compound & space group & method & result & experiment \\
\hline
LaGeF & Cmcm & r2SCAN & spectral position of the reflectivity minimum 450 nm; reflectance at the dip minimum 34 % & - \\
ZrNb & Pmmn & r2SCAN & imaginary part of the dielectric constant due to interband transitions at 0.5 eV 122; imaginary part of the dielectric constant due to interband transitions at 0.75 eV 82; imaginary part of the dielectric constant due to interband transitions at 1 eV 51; imaginary part of the dielectric constant due to interband transitions at 1.25 eV 37; imaginary part of the dielectric constant due to interband transitions at 1.5 eV 31; imaginary part of the dielectric constant due to interband transitions at 2 eV 19 & - \\
Bi$_2$GeO$_5$ & C2/c & r2SCAN & calculated lowest direct energy gap with spin–orbit effects 2.74 eV & Bi2GeO5 (orthorhombic, Cmc21): optical gap 3.35 eV (powder, nanostructure, from absorption edge near 370 nm, nanosheet microflowers, UV-vis diffuse reflectance) \\
LiSc(CN$_2$)$_2$ & Pbcn & r²SCAN shifted to the HSE06 gap & n$_∞$ 2.04; clamped-ion dielectric permittivity ε(∞) 4.16; refractive index n (λ = 589 nm) 2.11; long-wavelength birefringence 0.752; Δn(589 nm) 0.828; ν$_d$ 21 & - \\